Computed values

r²SCAN predicts that Pb3GeSi6 in R3m (on the lattice of Sn3GeSi6) has a density of states N(E) averaged over approximately E_F ± 0.2 eV of 0.117 states/eV per atom.

optB86b-vdW gives Al5NAs4 in Imm2 (on the lattice of Ga5NAs4) a density of states N(E) averaged over approximately E_F ± 0.2 eV of 0.011 states/eV per atom.

r2SCAN+D3(BJ) predicts that AgCu2AsTe4 in I-42m has a density of states N(E) averaged over approximately E_F ± 0.2 eV of 0.189 states/eV per atom.

LDA predicts that Ti2MoGeSi5 in C2 has a density of states N(E) averaged over approximately E_F ± 0.2 eV of 0.294 states/eV per atom.

r2SCAN+D3(BJ) predicts that MgTl2Te4 in R-3m has a density of states N(E) averaged over approximately E_F ± 0.2 eV of 0.140 states/eV per atom.

PBEsol predicts that NbCu2 in I4/mmm (using the NbNi2 cell parameters) has a density of states N(E) averaged over approximately E_F ± 0.2 eV of 0.686 states/eV per atom and a mean Fermi velocity ⟨v_F⟩ of 3.648 10⁵ m/s.

r²SCAN gives WRu2Zn in Fm-3m (pressurized to 5 GPa) a density of states N(E) averaged over approximately E_F ± 0.2 eV of 0.119 states/eV per atom.

TASK gives CuGeSbTe in R3m a density of states N(E) averaged over approximately E_F ± 0.2 eV of 0.132 states/eV per atom.

LDA gives Zr4PdAg in I422 a density of states N(E) averaged over approximately E_F ± 0.2 eV of 1.155 states/eV per atom.

v2-sregTM gives SrIrCuZn in R3m a density of states N(E) averaged over approximately E_F ± 0.2 eV of 0.447 states/eV per atom and a mean Fermi velocity ⟨v_F⟩ of 4.843 10⁵ m/s.

MS1 predicts that BaLaZn2Si2 in P-3m1 (under biaxial strain of +2% in the (0001) plane) has a density of states N(E) averaged over approximately E_F ± 0.2 eV of 0.519 states/eV per atom.

r²SCAN gives BaRh2Sn in R-3m (ε = +1.5% along [0001], all other strain components zero) a density of states N(E) averaged over approximately E_F ± 0.2 eV of 0.684 states/eV per atom, a mean Fermi velocity ⟨v_F⟩ of 4.436 10⁵ m/s, a strain-induced change in total energy of 1.538 meV per atom and a σ_uniaxial (tensile > 0) of 1.304 GPa.

r2SCAN+SOC predicts that CoBiS in Pmn21 has a density of states N(E) averaged over approximately E_F ± 0.2 eV of 0.299 states/eV per atom.

OFR2 predicts that WMoSn in I4/mmm (at 4.5 GPa) has a density of states N(E) averaged over approximately E_F ± 0.2 eV of 0.297 states/eV per atom.

r²SCAN gives V3S2 in I4/mmm (using the Ta3S2 cell parameters) a density of states N(E) averaged over approximately E_F ± 0.2 eV of 0.873 states/eV per atom.

TM gives CrFePt2 in I-4m2 a density of states N(E) averaged over approximately E_F ± 0.2 eV of 0.795 states/eV per atom, a mean Fermi velocity ⟨v_F⟩ of 2.891 10⁵ m/s, a spin polarisation near the Fermi level of -62.86 % and a highest spin magnetic moment among all atomic sites of 2.876 μB.

PBEsol predicts that ScPtPdIn in F-43m (under biaxial strain of -2.4% in the (111) plane) has a density of states N(E) averaged over approximately E_F ± 0.2 eV of 0.464 states/eV per atom, a mean Fermi velocity ⟨v_F⟩ of 6.641 10⁵ m/s, a strain-induced change in total energy of 17.43 meV per atom and an average in-plane stress (tensile positive) of -6.897 GPa.

HSE06 predicts that TaCo2In in Fm-3m (using the TaRu2In cell parameters) has a density of states N(E) averaged over approximately E_F ± 0.2 eV of 0.382 states/eV per atom, a spin polarisation near the Fermi level of -48.90 % and a highest spin magnetic moment among all atomic sites of 1.668 μB.

optB88-vdW predicts that HfV4Mo3 in P4/mmm has a density of states N(E) averaged over approximately E_F ± 0.2 eV of 1.235 states/eV per atom.

r²SCAN predicts that TaV3CN in Imm2 has a density of states N(E) averaged over approximately E_F ± 0.2 eV of 0.730 states/eV per atom, a Drude plasma energy ħω_p averaged over directions of 3.471 eV and a ⟨ρλ⟩ (orientational average) of 12.33 10⁻¹⁶ Ω m².

r2SCAN+SOC predicts that SrPdAuSi2 in I-4m2 (-2.4% uniaxial strain along [110]) has a density of states N(E) averaged over approximately E_F ± 0.2 eV of 0.422 states/eV per atom, a strain-induced change in total energy of 3.296 meV per atom and a σ_uniaxial (tensile > 0) of -2.434 GPa.

LDA gives LaO2 in I4/mmm a density of states N(E) averaged over approximately E_F ± 0.2 eV of 0.372 states/eV per atom and a mean Fermi velocity ⟨v_F⟩ of 5.656 10⁵ m/s.

r2SCAN+rVV10 gives Mg2NbPd3 in P4/mmm a density of states N(E) averaged over approximately E_F ± 0.2 eV of 0.384 states/eV per atom.

HSE06 gives MoNi in Pmma a density of states N(E) averaged over approximately E_F ± 0.2 eV of 0.614 states/eV per atom and a mean Fermi velocity ⟨v_F⟩ of 4.204 10⁵ m/s.

OFR2 gives FeAgO4 in I-4 a density of states N(E) averaged over approximately E_F ± 0.2 eV of 0.480 states/eV per atom, a spin polarisation near the Fermi level of 78.91 % and a highest spin magnetic moment among all atomic sites of 0.788 μB.

r²SCAN predicts that Sr2Pt2Cd in Immm has a density of states N(E) averaged over approximately E_F ± 0.2 eV of 0.418 states/eV per atom, a Drude plasma energy ħω_p averaged over directions of 4.664 eV and a ⟨ρλ⟩ (orientational average) of 16.15 10⁻¹⁶ Ω m².

HSE06 predicts that Sr2Ag3In in Cm (pressurized to 1 GPa) has a density of states N(E) averaged over approximately E_F ± 0.2 eV of 0.480 states/eV per atom.

SG4 gives Nb7Pt in P4/mmm (remark: doubtful: the average over energy may be far from the value at the Fermi level itself, and can even change the other way) a density of states N(E) averaged over approximately E_F ± 0.2 eV of 0.737 states/eV per atom.

vdW-DF-cx gives HfSn2Se6 in R-3 (+3.6% uniaxial strain along [11-20]) a density of states N(E) averaged over approximately E_F ± 0.2 eV of 0.162 states/eV per atom.

HSE06 predicts that Ti4NiGaC2 in P-6m2 has a density of states N(E) averaged over approximately E_F ± 0.2 eV of 0.284 states/eV per atom, a Voigt–Reuss–Hill shear modulus of 98.43 GPa, a polycrystalline Young's modulus (Hill) of 247.6 GPa, an elastic constant C11 of 320.8 GPa, an elastic constant C12 of 73.80 GPa and an elastic constant C13 of 116.5 GPa.

r²SCAN gives MnFe2Ga3 in Cmmm a density of states N(E) averaged over approximately E_F ± 0.2 eV of 0.472 states/eV per atom, a spin polarisation near the Fermi level of -39.03 % and a highest spin magnetic moment among all atomic sites of 3.091 μB.

MS-B86bl gives In3Sn in Pmmn (remark: doubtful) a density of states N(E) averaged over approximately E_F ± 0.2 eV of 0.453 states/eV per atom.